Computed values

r²SCAN predicts that GdNi5 [P6/mmm] has a logarithmic volume derivative of the magnetic moment of 0.41 and an inverse volume compressibility of 162 GPa. r²SCAN gives epsilon-NiIn [P6/mmm] an optical absorption per unit volume of a small spherical particle in water between 400 and 700 nm of 21 μm²/μm³ and an optical absorption per unit volume of a small spherical particle in water between 700 and 1350 nm of 4.5 μm²/μm³. r²SCAN gives Y5PdZn4 [P4/mmm] an atomic volume of 22.4 Å3/atom. r²SCAN gives SrHClF2 [P21/m] an atomic volume of 15.0 Å3/atom. HSE06 gives Cu2HfTe2Se [C2/m] a calculated E_gap of 0.48 eV. r²SCAN gives PaPtBe [P63/mmc] a n(Pa 6d) per atom summed over filled states of 3.0, a band center ε_6d − EF of occupied Pa states of -3.25 eV, a n(Pa 5f) per atom summed over filled states of 1.6, a band center ε_5f − EF of occupied Pa states of -1.37 eV, a n(Pt 5d) per atom summed over filled states of 8.6 and a band center ε_5d − EF of occupied Pt states of -4.41 eV. r²SCAN gives Tl4AgZn3F12 [Im-3m] a conduction-band effective mass of 11.00 m_e. r²SCAN gives Hf2ZrCu [P4/mmm] a formation energy of -0.07 eV atom⁻¹. r2SCAN+rVV10 predicts that Sn4BiSb [Pmmm] has a n(Sn 5s) per atom summed over filled states of 1.6, a band center ε_5s − EF of occupied Sn states of -6.88 eV, a n(Sn 5p) per atom summed over filled states of 2.4, a band center ε_5p − EF of occupied Sn states of -3.22 eV, a n(Bi 6s) per atom summed over filled states of 1.8 and a band center ε_6s − EF of occupied Bi states of -10.93 eV. r2SCAN shifted to the HSE06 gap predicts that B-type Pm2O3 (remark: 4f levels left out) has a threshold energy for direct absorption of 1 per micrometer of 5.50 eV, a calculated absorption onset energy minus bandgap of 0.32 eV, a threshold energy for direct absorption of 10 per micrometer of 5.94 eV, a direct absorption coefficient at 589 nm of 0.00 per μm and a η_max of an ideal 0.5 μm thick solar cell (direct transitions only) of 0.0 %. r2SCAN+rVV10 gives C16H11N5O7 [P-1] a calculated E_gap of 2.20 eV. r2SCAN+rVV10 predicts that C14H20CoN10O8 [P-1] has a n(N 2p) per atom summed over filled states of 3.4, a DOS-weighted average of E − E_VBM over occupied N 2p states of -5.47 eV, a n(H 1s) per atom summed over filled states of 0.5 and a DOS-weighted average of E − E_VBM over occupied H 1s states of -7.94 eV.